Computed values

[hybrid DFT (HSE06)] amorphous HfSiO4, O vacancy, mean over sites (remark: this method missed its lab check; a learned potential made the glass): vertical CTL (+1 → +2) vs. VBM = 0.89 eV, vertical transition level (+1 → +2), depth below the conduction band minimum = 5.05 eV, vertical CTL (+1 → 0) vs. VBM = 4.94 eV, vertical transition level (+1 → 0), depth below the conduction band minimum = 1.00 eV, vertical CTL (0 → +1) vs. VBM = 0.71 eV, vertical transition level (0 → +1), depth below the conduction band minimum = 5.23 eV